Relaxed structures from a DFT study of La on Hf's site next to Y on Hf's site in HfO2 (Pca21)

They can include metastable forms and reference structures, such as a clean host or a free molecule. Learned potentials proposed many of the starting structures, and made any amorphous part.

A periodic cell (Hf46LaO96Y), relaxed in HSE06:
144
Lattice="-5.245 -10.0681 5.0615 -5.245 5.0341 -10.1229 5.245 -5.0341 -10.1229" pbc="T T T"
Hf -0.166 -1.182 -17.708
O -1.36 -4.814 -16.464
O -1.403 0.201 -16.42
O -0.708 -2.163 -15.892
Hf -2.419 -6.163 -15.202
Hf 0.173 -3.863 -15.205
Hf -2.439 -1.17 -15.154
O -3.849 -5.228 -13.885
O -1.225 -4.819 -13.916
O -3.837 -0.19 -13.919
O -1.216 0.197 -13.901
O -1.908 -7.21 -13.396
O 0.668 -2.89 -13.374
O -4.534 -2.866 -13.336
O -1.93 -2.154 -13.345
O -4.469 -7.815 -13.14
Hf -0.191 -6.228 -12.677
Hf 2.428 -3.898 -12.741
Hf -2.793 -8.885 -12.617
Hf -5.422 -6.143 -12.584
Hf -2.78 -3.854 -12.627
Hf -0.167 -1.179 -12.648
Hf -2.786 1.177 -12.632
O 3.733 -4.947 -11.48
O -4.037 -10.259 -11.359
O -1.395 -9.883 -11.391
O 1.168 -5.257 -11.409
O -4.022 -5.21 -11.353
O -1.418 -4.852 -11.383
O -4.012 -0.196 -11.388
O -1.396 0.186 -11.38
O 1.982 -2.966 -10.895
O -5.924 -2.168 -10.86
O -5.944 -7.185 -10.795
O -0.719 -7.197 -10.846
O -3.308 -2.869 -10.817
O -0.674 -2.182 -10.845
O -3.308 2.153 -10.814
O -3.293 -7.932 -10.73
Hf 0.165 -8.878 -10.152
Hf 0.154 -3.918 -10.171
Hf -2.458 -11.246 -10.114
Hf -5.08 -8.894 -10.118
Hf -2.459 -6.218 -10.095
Hf 2.766 -6.237 -10.128
Hf -5.072 -3.846 -10.093
Hf -2.44 -1.173 -10.12
Hf -5.064 1.179 -10.122
O -1.312 -9.763 -8.888
O 1.349 -5.206 -8.859
O -3.827 -0.204 -8.864
O -6.423 0.177 -8.865
O -1.245 0.204 -8.861
O -3.875 -10.286 -8.826
O -3.843 -5.229 -8.843
O -6.458 -4.851 -8.843
O 3.912 -4.944 -8.786
O -1.202 -4.829 -8.845
O 0.913 -2.643 -8.537
O -1.951 -12.309 -8.394
O -7.144 -2.176 -8.351
O -4.54 -7.921 -8.271
O 0.698 -7.89 -8.328
O -7.156 -7.215 -8.3
O -1.953 -7.172 -8.261
O 3.331 -7.242 -8.318
O -4.519 -2.869 -8.302
O -1.872 -2.197 -8.32
O -4.544 2.166 -8.31
Y -0.046 -11.217 -7.781
Hf -2.854 -8.894 -7.605
Hf 2.467 -8.882 -7.577
Hf -5.425 -6.197 -7.579
Hf -0.191 -6.243 -7.577
Hf -8.028 -3.89 -7.613
Hf -2.786 -3.876 -7.58
Hf 2.448 -3.942 -7.568
Hf -5.402 -1.175 -7.599
Hf -0.216 -1.134 -7.569
Hf -2.804 1.185 -7.602
O -9.197 -5.284 -6.371
O -4.035 -10.277 -6.272
O 1.294 -10.176 -6.29
O -4.021 -5.24 -6.328
O 1.201 -5.22 -6.328
O -1.405 -4.876 -6.316
O -6.624 -4.818 -6.316
O -4.009 -0.195 -6.345
O -1.409 0.184 -6.344
O -1.299 -10.004 -6.203
O -8.534 -2.719 -5.923
O -1.071 -11.383 -5.803
O -3.323 -7.93 -5.777
O 1.907 -7.85 -5.757
O -0.736 -7.293 -5.799
O -5.963 -7.177 -5.78
O -3.32 -2.884 -5.792
O 1.903 -2.86 -5.823
O -0.705 -2.203 -5.829
O -5.915 -2.137 -5.771
O -3.341 2.171 -5.796
La 0.019 -13.721 -5.06
Hf -5.109 -8.842 -5.054
Hf -7.733 -6.168 -5.054
Hf -2.462 -6.221 -5.058
Hf -5.081 -3.858 -5.066
Hf -2.453 -1.196 -5.073
Hf 0.217 -8.902 -4.987
Hf 0.166 -3.861 -5.039
Hf -2.866 -11.424 -4.734
O -3.837 -5.209 -3.821
O -1.21 -4.861 -3.811
O -6.47 -4.834 -3.802
O -3.864 -0.227 -3.835
O -1.222 0.139 -3.841
O -3.961 -10.134 -3.698
O -1.311 -9.863 -3.723
O -9.086 -5.214 -3.746
O -1.779 -12.376 -3.288
O -4.53 -7.832 -3.264
O -4.541 -2.871 -3.253
O -1.898 -2.212 -3.299
O -7.164 -7.2 -3.24
O -1.913 -7.169 -3.233
O 0.707 -2.888 -3.24
Hf -2.794 -3.866 -2.55
Hf -2.786 -8.832 -2.49
Hf -5.428 -6.184 -2.53
Hf -0.154 -6.187 -2.528
Hf -0.159 -1.177 -2.524
O -4.023 -10.262 -1.257
O -4.021 -5.224 -1.296
O -1.382 -4.829 -1.283
O -1.415 -9.863 -1.216
O -3.34 -2.863 -0.758
O -3.32 -7.883 -0.696
O -5.93 -7.187 -0.691
O -0.704 -2.172 -0.708
Hf -2.462 -11.256 0.014
Hf -5.072 -8.914 0.003
Hf -2.407 -6.191 -0.021
O -3.841 -10.333 1.242
O -3.745 -5.124 1.175
O -4.538 -8.076 1.807

A periodic cell (Hf46LaO96Y, charge -2), relaxed in HSE06:
144
Lattice="-5.245 -10.0681 5.0615 -5.245 5.0341 -10.1229 5.245 -5.0341 -10.1229" pbc="T T T"
Hf -0.173 -1.16 -17.692
O -1.404 -4.841 -16.433
O -1.366 0.226 -16.442
O -0.703 -2.151 -15.887
O -3.297 -2.91 -15.834
Hf -2.452 -6.21 -15.182
Hf 0.164 -3.844 -15.18
Hf -2.459 -1.157 -15.176
O -3.837 -5.247 -13.915
O -1.216 -4.846 -13.922
O -1.192 0.183 -13.919
O -3.76 -0.251 -13.816
O -4.54 -7.912 -13.366
O -1.946 -7.185 -13.359
O -4.543 -2.907 -13.351
O 0.713 -2.856 -13.374
O -1.893 -2.193 -13.356
Hf -5.401 -6.217 -12.654
Hf -0.17 -6.204 -12.662
Hf -2.786 -3.868 -12.66
Hf 2.451 -3.849 -12.658
Hf -0.165 -1.175 -12.657
Hf -2.785 -8.894 -12.648
Hf -2.767 1.168 -12.6
O -4.015 -10.252 -11.385
O -1.4 -9.865 -11.388
O -4.007 -5.234 -11.395
O 1.222 -5.224 -11.402
O -1.4 -4.834 -11.388
O 3.839 -4.84 -11.389
O -1.371 0.181 -11.387
O -4.003 -0.21 -11.349
O -0.704 -7.205 -10.855
O -3.33 -2.872 -10.853
O -3.311 -7.905 -10.834
O -5.881 -7.164 -10.814
O 1.922 -2.872 -10.836
O -5.959 -2.22 -10.811
O -0.696 -2.164 -10.839
O -3.271 2.118 -10.698
Hf -2.442 -11.237 -10.124
Hf -5.067 -8.885 -10.116
Hf 0.175 -8.891 -10.095
Hf -2.435 -6.214 -10.126
Hf 2.783 -6.197 -10.088
Hf -5.061 -3.882 -10.125
Hf 0.166 -3.863 -10.121
Hf -2.462 -1.177 -10.133
Hf -5.079 1.164 -10.121
O -3.829 -10.251 -8.864
O -1.216 -9.883 -8.852
O -3.837 -5.238 -8.864
O 1.383 -5.211 -8.879
O -6.459 -4.829 -8.85
O -1.215 -4.848 -8.866
O 4.03 -4.846 -8.854
O -1.25 0.217 -8.894
O -3.858 -0.201 -8.846
O -6.47 0.204 -8.815
O -1.932 -2.18 -8.373
O -1.931 -12.211 -8.286
O -4.533 -7.903 -8.29
O -7.141 -7.213 -8.324
O -1.91 -7.234 -8.345
O 3.306 -7.176 -8.26
O -4.556 -2.868 -8.32
O 0.701 -2.855 -8.311
O -7.176 -2.166 -8.285
O -4.579 2.178 -8.288
O 0.678 -7.929 -8.233
Hf -0.19 -1.128 -7.665
Hf -0.164 -11.244 -7.593
Hf -2.784 -8.904 -7.597
Hf 2.45 -8.884 -7.564
Hf -5.418 -6.208 -7.588
Hf -0.18 -6.219 -7.564
Hf -8.044 -3.865 -7.587
Hf -2.813 -3.862 -7.6
Hf 2.456 -3.866 -7.593
Hf -5.423 -1.174 -7.586
Hf -2.819 1.209 -7.618
O 1.325 -5.336 -6.384
O -1.537 -4.98 -6.392
O -1.415 0.34 -6.365
O -4.016 -10.272 -6.339
O 1.219 -10.275 -6.314
O -1.4 -9.888 -6.328
O -9.267 -5.225 -6.305
O -4.076 -5.202 -6.344
O -6.67 -4.854 -6.329
O -4.042 -0.162 -6.336
O -0.81 -1.96 -5.97
O 2.05 -2.785 -5.876
O -0.693 -12.248 -5.789
O -3.332 -7.921 -5.787
O -5.949 -7.204 -5.777
O -0.7 -7.233 -5.769
O -8.572 -2.872 -5.769
O -3.323 -2.851 -5.799
O -5.964 -2.171 -5.793
O -3.343 2.193 -5.779
Hf -2.435 -11.254 -5.067
Hf -5.068 -8.894 -5.073
Hf -5.075 -3.857 -5.057
Hf -2.451 -1.101 -5.112
Hf 0.173 -13.928 -5.049
Hf 0.172 -8.903 -5.05
Hf -7.697 -6.202 -5.039
Hf -2.486 -6.246 -5.016
La 0.068 -3.758 -5.011
O -3.831 -10.255 -3.829
O -1.207 -9.915 -3.802
O -3.943 -5.305 -3.833
O -9.096 -5.228 -3.787
O -6.493 -4.816 -3.793
O -3.842 -0.162 -3.799
O -1.239 0.267 -3.813
O -1.274 -5.061 -3.723
O -1.751 -2.148 -3.454
O -1.887 -12.259 -3.281
O -4.582 -2.804 -3.314
O -4.569 -7.928 -3.229
O -1.914 -7.312 -3.241
O -7.169 -7.162 -3.209
O 0.788 -2.825 -2.944
Hf -2.805 -8.927 -2.519
Hf -0.158 -6.254 -2.483
Hf -5.402 -6.19 -2.524
Y -2.755 -3.839 -2.502
Hf -0.189 -1.133 -2.513
O -4.042 -10.249 -1.283
O -1.393 -9.887 -1.274
O -4.049 -5.259 -1.205
O -1.325 -4.911 -1.172
O -3.318 -7.909 -0.703
O -5.937 -7.167 -0.671
O -0.746 -2.178 -0.72
O -3.366 -2.835 -0.561
Hf -2.425 -11.227 -0.001
Hf -5.081 -8.881 -0.021
Hf -2.455 -6.209 0.023
O -3.853 -10.271 1.26
O -3.836 -5.227 1.297
O -4.541 -7.906 1.826

A periodic cell (Hf46LaO96Y), relaxed in DD-r2SCAN (21.2% exact exchange):
144
Lattice="-5.2256 -10.0338 5.043 -5.2256 5.0169 -10.086 5.2256 -5.0169 -10.086" pbc="T T T"
Hf -0.164 -1.173 -17.648
O -1.349 -4.794 -16.406
O -1.39 0.206 -16.366
O -0.698 -2.148 -15.824
Hf 0.172 -3.85 -15.15
Hf -2.41 -6.141 -15.147
Hf -2.431 -1.163 -15.103
O -1.228 -4.796 -13.868
O -3.83 -0.196 -13.87
O -1.219 0.203 -13.855
O -3.842 -5.221 -13.838
O -1.909 -7.178 -13.336
O -4.526 -2.868 -13.279
O 0.657 -2.888 -13.313
O -1.931 -2.14 -13.287
O -4.464 -7.802 -13.073
Hf 2.418 -3.887 -12.695
Hf -2.781 -8.859 -12.573
Hf -0.189 -6.204 -12.631
Hf -2.769 -3.845 -12.583
Hf -0.169 -1.174 -12.605
Hf -2.775 1.17 -12.588
Hf -5.402 -6.123 -12.539
O -1.382 -9.843 -11.35
O 1.168 -5.239 -11.368
O 3.72 -4.937 -11.445
O -4.014 -10.231 -11.32
O -4 -5.198 -11.314
O -1.407 -4.831 -11.344
O -3.99 -0.202 -11.348
O -1.384 0.191 -11.341
O -0.709 -7.164 -10.795
O 1.992 -2.958 -10.844
O -3.291 -2.867 -10.769
O -5.895 -2.154 -10.81
O -0.666 -2.168 -10.797
O -3.287 2.137 -10.761
O -3.273 -7.913 -10.681
O -5.915 -7.152 -10.742
Hf -2.451 -11.205 -10.076
Hf -5.062 -8.866 -10.085
Hf 0.165 -8.849 -10.117
Hf -2.451 -6.195 -10.06
Hf 2.753 -6.215 -10.092
Hf 0.154 -3.902 -10.134
Hf -5.054 -3.836 -10.058
Hf -2.433 -1.168 -10.085
Hf -5.045 1.173 -10.086
O -1.314 -9.72 -8.854
O -3.868 -10.255 -8.798
O -3.836 -5.217 -8.813
O 1.337 -5.195 -8.828
O 3.89 -4.92 -8.76
O -6.441 -4.831 -8.814
O -1.204 -4.806 -8.816
O -3.819 -0.21 -8.833
O -6.405 0.182 -8.834
O -1.246 0.206 -8.83
O 0.902 -2.643 -8.497
O -1.957 -12.255 -8.346
O 0.692 -7.869 -8.289
O -7.136 -7.183 -8.258
O 3.313 -7.209 -8.276
O -4.51 -2.867 -8.261
O -7.128 -2.161 -8.31
O -1.873 -2.183 -8.28
O -4.533 2.151 -8.268
O -4.53 -7.901 -8.231
O -1.954 -7.14 -8.219
Y -0.046 -11.183 -7.759
Hf -2.845 -8.864 -7.578
Hf 2.46 -8.854 -7.552
Hf -5.405 -6.175 -7.554
Hf -0.189 -6.22 -7.552
Hf -7.997 -3.881 -7.587
Hf -2.775 -3.866 -7.553
Hf -5.382 -1.17 -7.572
Hf -2.793 1.178 -7.575
Hf 2.436 -3.925 -7.545
Hf -0.212 -1.132 -7.545
O -9.156 -5.275 -6.352
O -4.018 -10.247 -6.253
O 1.292 -10.144 -6.273
O -3.998 -5.23 -6.307
O 1.203 -5.209 -6.307
O -1.392 -4.856 -6.294
O -6.592 -4.797 -6.296
O -3.987 -0.199 -6.324
O -1.395 0.191 -6.322
O -1.303 -9.995 -6.174
O -8.486 -2.721 -5.89
O -1.02 -11.36 -5.754
O -0.73 -7.267 -5.771
O -3.301 -2.884 -5.76
O 1.901 -2.859 -5.79
O -0.697 -2.189 -5.8
O -3.319 2.155 -5.761
O -3.302 -7.915 -5.743
O 1.906 -7.832 -5.724
O -5.933 -7.145 -5.747
O -5.883 -2.121 -5.738
La 0.009 -13.664 -5.054
Hf -2.446 -1.19 -5.058
Hf 0.214 -8.876 -4.97
Hf -5.092 -8.815 -5.035
Hf -2.453 -6.2 -5.041
Hf -7.705 -6.146 -5.035
Hf 0.164 -3.851 -5.021
Hf -5.062 -3.847 -5.048
Hf -2.839 -11.368 -4.732
O -3.831 -5.199 -3.809
O -6.452 -4.813 -3.789
O -1.213 -4.843 -3.8
O -3.858 -0.233 -3.822
O -1.228 0.143 -3.83
O -3.947 -10.104 -3.69
O -1.313 -9.823 -3.714
O -9.058 -5.203 -3.736
O -1.782 -12.32 -3.264
O -1.896 -2.201 -3.281
O -4.521 -7.815 -3.236
O -7.143 -7.169 -3.213
O -1.913 -7.138 -3.209
O -4.531 -2.87 -3.23
O 0.697 -2.888 -3.216
Hf -2.777 -8.803 -2.48
Hf -5.406 -6.16 -2.52
Hf -0.153 -6.166 -2.52
Hf -2.782 -3.857 -2.544
Hf -0.159 -1.174 -2.516
O -4.001 -10.233 -1.257
O -3.997 -5.213 -1.293
O -1.369 -4.807 -1.281
O -1.403 -9.825 -1.215
O -3.302 -7.866 -0.676
O -5.898 -7.151 -0.665
O -3.322 -2.86 -0.749
O -0.695 -2.16 -0.694
Hf -2.453 -11.216 0.012
Hf -5.054 -8.889 0.003
Hf -2.398 -6.168 -0.024
O -3.836 -10.307 1.233
O -3.733 -5.108 1.166
O -4.538 -8.069 1.823

A periodic cell (Hf46LaO96Y, charge -2), relaxed in DD-r2SCAN (21.2% exact exchange):
144
Lattice="-5.2256 -10.0338 5.043 -5.2256 5.0169 -10.086 5.2256 -5.0169 -10.086" pbc="T T T"
Hf -0.174 -1.152 -17.628
O -1.393 -4.817 -16.376
O -1.355 0.232 -16.384
O -3.279 -2.906 -15.764
O -0.694 -2.134 -15.816
Hf -2.444 -6.185 -15.128
Hf 0.161 -3.831 -15.126
Hf -2.452 -1.151 -15.12
O -3.832 -5.234 -13.866
O -1.221 -4.822 -13.874
O -1.197 0.189 -13.869
O -3.753 -0.255 -13.765
O -4.531 -7.891 -13.305
O -1.947 -7.151 -13.298
O -4.534 -2.904 -13.29
O 0.702 -2.853 -13.312
O -1.892 -2.177 -13.293
Hf -2.776 -8.863 -12.602
Hf -5.382 -6.193 -12.608
Hf -0.171 -6.178 -12.616
Hf -2.777 -3.856 -12.615
Hf 2.44 -3.836 -12.611
Hf -0.165 -1.167 -12.611
Hf -2.757 1.162 -12.554
O -3.985 -5.22 -11.355
O 1.224 -5.212 -11.36
O -3.995 -10.221 -11.344
O -1.39 -9.825 -11.347
O -1.387 -4.81 -11.348
O 3.832 -4.815 -11.348
O -3.981 -0.214 -11.308
O -1.36 0.187 -11.347
O -3.294 -7.885 -10.782
O -0.696 -7.172 -10.804
O -5.853 -7.129 -10.761
O -3.311 -2.87 -10.8
O 1.92 -2.869 -10.782
O -5.931 -2.203 -10.758
O -0.687 -2.146 -10.785
O -3.251 2.105 -10.643
Hf -2.437 -11.196 -10.087
Hf -5.051 -8.855 -10.079
Hf 0.17 -8.863 -10.058
Hf -2.428 -6.189 -10.091
Hf -5.045 -3.869 -10.088
Hf 0.163 -3.85 -10.083
Hf -2.455 -1.171 -10.096
Hf -5.062 1.161 -10.087
Hf 2.769 -6.172 -10.049
O -1.255 0.224 -8.864
O -3.825 -10.221 -8.832
O -1.221 -9.844 -8.82
O -3.833 -5.226 -8.832
O 1.367 -5.198 -8.846
O -6.446 -4.805 -8.819
O -1.221 -4.823 -8.836
O 4.005 -4.822 -8.823
O -3.854 -0.204 -8.816
O -6.455 0.211 -8.786
O -7.126 -7.179 -8.28
O -1.91 -7.202 -8.305
O -4.547 -2.865 -8.278
O 0.689 -2.851 -8.264
O -1.933 -2.162 -8.327
O -1.934 -12.16 -8.242
O -4.526 -7.883 -8.246
O 0.666 -7.91 -8.19
O 3.285 -7.141 -8.215
O -7.158 -2.149 -8.243
O -4.571 2.165 -8.246
Hf -0.164 -11.203 -7.566
Hf -2.774 -8.874 -7.569
Hf -5.4 -6.183 -7.561
Hf -8.014 -3.852 -7.559
Hf 2.446 -3.853 -7.565
Hf -2.804 -3.85 -7.574
Hf -5.404 -1.166 -7.56
Hf -0.191 -1.118 -7.638
Hf -2.81 1.206 -7.594
Hf 2.44 -8.854 -7.538
Hf -0.181 -6.195 -7.538
O 1.325 -5.323 -6.363
O -1.53 -4.961 -6.373
O -3.995 -10.242 -6.316
O 1.22 -10.243 -6.293
O -1.388 -9.847 -6.306
O -9.225 -5.211 -6.282
O -4.056 -5.19 -6.32
O -6.639 -4.829 -6.306
O -4.022 -0.164 -6.315
O -1.403 0.351 -6.347
O -0.797 -1.93 -5.933
O -0.686 -12.197 -5.755
O -3.315 -7.901 -5.755
O -3.301 -2.847 -5.765
O 2.055 -2.783 -5.841
O -5.936 -2.155 -5.761
O -5.922 -7.171 -5.744
O -0.693 -7.2 -5.736
O -8.535 -2.868 -5.735
O -3.327 2.18 -5.746
Hf -5.052 -8.864 -5.055
Hf -2.445 -1.09 -5.094
Hf 0.171 -13.881 -5.031
Hf -2.428 -11.212 -5.05
Hf 0.169 -8.873 -5.032
Hf -7.67 -6.177 -5.02
Hf -2.48 -6.221 -4.999
Hf -5.057 -3.844 -5.039
La 0.063 -3.74 -4.995
O -3.825 -10.223 -3.817
O -1.211 -9.873 -3.789
O -3.937 -5.291 -3.82
O -9.071 -5.213 -3.773
O -6.476 -4.793 -3.781
O -3.837 -0.165 -3.786
O -1.245 0.276 -3.801
O -1.276 -5.041 -3.712
O -1.751 -2.128 -3.433
O -1.888 -12.208 -3.257
O -4.576 -2.8 -3.291
O -4.56 -7.907 -3.204
O -1.914 -7.278 -3.215
O -7.151 -7.127 -3.183
O 0.771 -2.826 -2.908
Hf -2.794 -8.897 -2.511
Hf -5.384 -6.167 -2.513
Hf -0.158 -6.229 -2.476
Y -2.745 -3.822 -2.493
Hf -0.189 -1.124 -2.502
O -4.018 -10.219 -1.28
O -1.38 -9.846 -1.271
O -4.03 -5.246 -1.201
O -1.315 -4.889 -1.17
O -3.301 -7.889 -0.687
O -5.91 -7.134 -0.654
O -0.74 -2.16 -0.702
O -3.348 -2.833 -0.541
Hf -2.418 -11.183 -0.002
Hf -5.064 -8.852 -0.022
Hf -2.448 -6.184 0.022
O -3.849 -10.243 1.255
O -3.831 -5.214 1.291
O -4.533 -7.887 1.832

A periodic cell (Hf46LaO96Y), relaxed in r2SCAN:
144
Lattice="-5.2462 -10.0603 5.0588 -5.2462 5.0301 -10.1176 5.2462 -5.0301 -10.1176" pbc="T T T"
Hf -0.166 -1.177 -17.705
O -1.357 -4.804 -16.456
O -1.4 0.209 -16.415
O -0.699 -2.153 -15.873
Hf -2.418 -6.156 -15.196
Hf 0.174 -3.86 -15.2
Hf -2.439 -1.166 -15.152
O -3.852 -5.236 -13.877
O -1.228 -4.808 -13.91
O -3.841 -0.199 -13.912
O -1.22 0.206 -13.896
O -1.918 -7.198 -13.377
O 0.659 -2.895 -13.355
O -4.545 -2.873 -13.319
O -1.939 -2.146 -13.329
O -4.484 -7.821 -13.113
Hf -0.191 -6.221 -12.673
Hf 2.428 -3.896 -12.738
Hf -2.793 -8.882 -12.615
Hf -5.424 -6.136 -12.579
Hf -2.78 -3.854 -12.624
Hf -0.169 -1.178 -12.647
Hf -2.787 1.173 -12.63
O 3.731 -4.949 -11.48
O -4.034 -10.26 -11.356
O -1.392 -9.868 -11.385
O 1.169 -5.257 -11.403
O -1.417 -4.843 -11.378
O -4.01 -0.205 -11.382
O -1.394 0.192 -11.375
O -4.02 -5.213 -11.346
O 1.997 -2.966 -10.88
O -5.935 -7.171 -10.772
O -0.71 -7.184 -10.828
O -3.302 -2.873 -10.802
O -5.917 -2.16 -10.843
O -0.669 -2.176 -10.832
O -3.298 2.142 -10.794
O -3.286 -7.933 -10.714
Hf 0.165 -8.873 -10.151
Hf 0.154 -3.914 -10.168
Hf -2.461 -11.235 -10.112
Hf -5.082 -8.89 -10.12
Hf -2.46 -6.212 -10.094
Hf 2.764 -6.231 -10.126
Hf -5.073 -3.845 -10.091
Hf -2.442 -1.171 -10.119
Hf -5.064 1.176 -10.12
O -1.318 -9.741 -8.882
O 1.346 -5.213 -8.855
O -3.831 -0.212 -8.859
O -6.426 0.185 -8.86
O -1.246 0.209 -8.857
O -3.881 -10.285 -8.825
O -3.847 -5.233 -8.838
O 3.908 -4.93 -8.786
O -6.463 -4.841 -8.839
O -1.205 -4.816 -8.842
O 0.9 -2.653 -8.521
O -1.967 -12.287 -8.375
O -4.548 -7.921 -8.258
O 0.692 -7.892 -8.313
O -7.166 -7.203 -8.282
O 3.324 -7.227 -8.301
O -4.53 -2.875 -8.286
O -7.157 -2.167 -8.335
O -1.884 -2.189 -8.304
O -4.553 2.158 -8.294
O -1.963 -7.158 -8.245
Y -0.05 -11.209 -7.784
Hf -2.859 -8.887 -7.605
Hf 2.47 -8.879 -7.577
Hf -5.427 -6.191 -7.58
Hf -0.191 -6.237 -7.579
Hf -8.029 -3.891 -7.615
Hf -2.786 -3.876 -7.579
Hf 2.442 -3.938 -7.569
Hf -5.404 -1.173 -7.598
Hf -0.214 -1.135 -7.571
Hf -2.804 1.181 -7.601
O -9.194 -5.293 -6.37
O -4.038 -10.276 -6.273
O 1.296 -10.173 -6.29
O -4.018 -5.246 -6.324
O 1.202 -5.224 -6.325
O -1.403 -4.868 -6.312
O -6.621 -4.808 -6.314
O -4.006 -0.202 -6.342
O -1.405 0.194 -6.341
O -1.311 -10.008 -6.19
O -8.516 -2.73 -5.907
O -1.023 -11.404 -5.767
O -3.311 -7.936 -5.761
O -0.731 -7.288 -5.789
O -5.954 -7.165 -5.765
O -3.312 -2.89 -5.778
O 1.912 -2.868 -5.805
O -0.697 -2.195 -5.818
O -5.905 -2.128 -5.755
O -3.331 2.161 -5.78
O 1.917 -7.851 -5.741
La 0.014 -13.702 -5.071
Hf -5.11 -8.839 -5.054
Hf -7.734 -6.162 -5.055
Hf -2.463 -6.216 -5.059
Hf -5.081 -3.857 -5.067
Hf -2.454 -1.192 -5.076
Hf 0.217 -8.899 -4.987
Hf 0.165 -3.861 -5.04
Hf -2.849 -11.403 -4.745
O -3.842 -5.214 -3.819
O -1.214 -4.854 -3.81
O -6.474 -4.824 -3.801
O -3.868 -0.236 -3.833
O -1.227 0.144 -3.841
O -3.958 -10.131 -3.7
O -1.312 -9.843 -3.721
O -9.09 -5.218 -3.748
O -1.796 -12.35 -3.264
O -1.906 -2.207 -3.29
O -4.541 -7.834 -3.247
O -7.174 -7.188 -3.222
O -1.923 -7.156 -3.218
O -4.551 -2.878 -3.239
O 0.697 -2.896 -3.225
Hf -2.794 -3.867 -2.554
Hf -2.787 -8.826 -2.491
Hf -5.428 -6.176 -2.532
Hf -0.154 -6.182 -2.531
Hf -0.16 -1.176 -2.527
O -4.021 -10.263 -1.259
O -4.017 -5.229 -1.296
O -1.379 -4.817 -1.284
O -1.413 -9.849 -1.215
O -3.333 -2.867 -0.751
O -3.313 -7.887 -0.678
O -5.92 -7.171 -0.668
O -0.696 -2.165 -0.694
Hf -2.463 -11.247 0.009
Hf -5.073 -8.911 0
Hf -2.406 -6.184 -0.026
O -3.846 -10.336 1.238
O -3.744 -5.123 1.171
O -4.555 -8.089 1.828
